c-Si, Mn–B complex (Mnᵢ–B_Si), total magnetization (μB): 5 for q = +1, 4 for q = 0; r2SCAN (remark: such values missed their lab check); reorganisation energy λ for q = +1, starting at the q = 0 equilibrium geometry: 0.07 eV; Huang-Rhys parameter for charge state +1, from the relaxed geometry of charge state 0: 2.5; effective vibrational energy ħΩ of the charge +1 state along the +1/0 configuration coordinate: 27 meV; reorganisation energy λ for q = 0, starting at the q = +1 equilibrium geometry: 0.06 eV; Huang-Rhys parameter for charge state 0, from the relaxed geometry of charge state +1: 2.3; effective vibrational energy ħΩ of the charge 0 state along the +1/0 configuration coordinate: 27 meV
corundum (Al₂O₃), vacancy–Ga complex (V_O–Ga_Al), M_tot = 0 μ_B at q = +2, M_tot = 1 μ_B at q = +1, metastable state at q = +1; HISS (remark: one charge is never the lowest (negative U); such values missed their lab check); reorganisation energy λ for q = +2, starting at the q = +1 equilibrium geometry: 1.61 eV; Huang-Rhys parameter for charge state +2, from the relaxed geometry of charge state +1: 27; effective vibrational energy ħΩ of the charge +2 state along the +2/+1 configuration coordinate: 52 meV; reorganisation energy λ for q = +1, starting at the q = +2 equilibrium geometry: 1.60 eV; Huang-Rhys parameter for charge state +1, from the relaxed geometry of charge state +2: 27; effective vibrational energy ħΩ of the charge +1 state along the +2/+1 configuration coordinate: 52 meV
4H-SiC, H–Cl complex (Hᵢ–Cl_C), at the k site of the C sublattice, magnetization 1 μB (charge state +1) and 0 μB (charge state 0), metastable geometry in charge state 0; r2SCAN (remark: depends on the cell's size; such values missed their lab check); reorganisation energy λ for q = +1, starting at the q = 0 equilibrium geometry: 0.43 eV; Huang-Rhys parameter for charge state +1, from the relaxed geometry of charge state 0: 7.7; effective vibrational energy ħΩ of the charge +1 state along the +1/0 configuration coordinate: 50 meV; reorganisation energy λ for q = 0, starting at the q = +1 equilibrium geometry: 0.28 eV; Huang-Rhys parameter for charge state 0, from the relaxed geometry of charge state +1: 4.8; effective vibrational energy ħΩ of the charge 0 state along the +1/0 configuration coordinate: 47 meV
β-Si3N4 (space group P63/m), C on Si's site next to Ti on Si's site, net spin 1 μB at charge -1 and 0 μB at charge -2, in a metastable form at charge -2; DD-r2SCAN (remark: it has rearranged away from the named sites; a lower electronic state was found; such values missed their lab check); reorganisation energy λ for q = -1, starting at the q = -2 equilibrium geometry: 2.07 eV; reorganisation energy λ for q = -2, starting at the q = -1 equilibrium geometry: 1.70 eV
low quartz (SiO₂), Li–S complex (Liᵢ–S_O), total magnetization (μB): 0 for q = +1, 1 for q = 0; HSE06 (remark: a lower electronic state was found; one charge is never the lowest (negative U); the pair isn't bound at some charges; such values missed their lab check); reorganisation energy λ for q = +1, starting at the q = 0 equilibrium geometry: 4.72 eV
monoclinic HfO₂, vacancy–S complex (V_O–S_O), on O bonded to 3 Hf at 2.08 Å on average and O bonded to 3 Hf at 2.08 Å on average, magnetization 1 μB per cell at charge -1 and 0 μB per cell at charge -2; HISS (remark: it has rearranged away from the named sites; one charge is never the lowest (negative U); such values missed their lab check); reorganisation energy λ for q = -1, starting at the q = -2 equilibrium geometry: 0.82 eV; Huang-Rhys parameter for charge state -1, from the relaxed geometry of charge state -2: 30; effective vibrational energy ħΩ of the charge -1 state along the -1/-2 configuration coordinate: 20 meV; reorganisation energy λ for q = -2, starting at the q = -1 equilibrium geometry: 0.72 eV; Huang-Rhys parameter for charge state -2, from the relaxed geometry of charge state -1: 25; effective vibrational energy ħΩ of the charge -2 state along the -1/-2 configuration coordinate: 20 meV